Calculated properties

| Compound | System | Functional | Remark | Cu–H bond length [Å] | Length of the shortest copper–copper bond [Å] | Largest bonded Cu–Cu distance [Å] | Surface–adsorbate Cu–Al bond length [Å] |
|---|---|---|---|---|---|---|---|
| clean Cu(111) | surface Cu atom (bonded to H and 9 Cu, and to Al of the adsorbate; 0.1 Å above the adsorbate-free surface's top heavy atom; one of 2 alike) beside intact adsorbed AlH3(NMe3), surface coverage 1.14 nm⁻² | r2SCAN+rVV10 | at best metastable, as a reacted form is lower | 1.60 | 2.50 | 2.61 | 2.46 |